Calculated properties

W on Mo's site beside O on S's site in free-standing monolayer 2H-MoS2 was studied in HSE06 (remark: such sites, shapes and spins missed their lab check), where its total spin moment, charge state 0 equals 0.0 Bohr magnetons, its nearest-neighbour W–O distance in charge state 0 equals 2.02 Å, its atomic charge of W by Bader partitioning, total charge 0 equals 1.68 e, its nearest-neighbour O–W distance in charge state 0 equals 2.02 Å and its atomic charge of O by Bader partitioning, total charge 0 equals -1.10 e.

Si3Ge in the P-4m2 structure with 12.5% Sb occupancy of the Ge sublattice (1.5×10²¹ cm⁻³) (ordered alloy, periodic array of neutral dopants, at the undoped r2SCAN lattice, no spin-orbit coupling) was studied in LAK on r2SCAN geometries (remark: not checked against measurements), where its VBM energy of the doped crystal relative to the pristine VBM, after alignment at the host cores equals -0.082 eV, its fraction of spectral weight preserved at the valence band edge equals 99 %, its Sb character at the top of the valence band equals 5.6 %, its change in CBM energy due to doping, with the host atom cores as reference equals -0.215 eV, its retained spectral weight at the conduction band minimum (CBM) equals 92 % and its Sb character of the CBM equals 10 %.

Within HSE06-D3(BJ) on r2SCAN+rVV10 geometries, the system of one CH4 molecule and an unsupported graphene layer with a naphthalene-like C10 unit cut out and each of the 8 rim atoms functionalized with one H (remark: r2SCAN+rVV10 missed its lab check on the few such cases measured; partly strain, at r2SCAN+rVV10's lattice constant) is found to have an energy at the translocation transition state relative to the isolated gas species and membrane of 0.55 eV and a ΔE‡ for passage through the sheet from the physisorption well of 0.70 eV.

One NH3 molecule in amorphous sp²-bonded BN (at one cell's bottleneck, in a ring of 9 B and 9 N atoms, centred 2.48 Å from the nearest atom of the undisturbed glass, closest contact H to N 1.96 Å, at the transition state) was studied in r2SCAN+rVV10 (remark: the glass is a bond-switching model; for the intact gas, which may also react with the glass; the barrier is only a lower bound for its path; one of the path's saddles is unconfirmed, so the barrier may be too low; a lower path may be missing), where its 7th highest harmonic normal-mode frequency of the gas species with the glass network fixed equals 550 cm^-1, its 8th highest harmonic normal-mode frequency of the gas species with the glass network fixed equals 400 cm^-1, its 9th highest harmonic normal-mode frequency of the gas species with the glass network fixed equals 370 cm^-1, its 10th highest harmonic normal-mode frequency of the gas species with the glass network fixed equals 300 cm^-1 and its 11th highest harmonic normal-mode frequency of the gas species with the glass network fixed equals 230 cm^-1.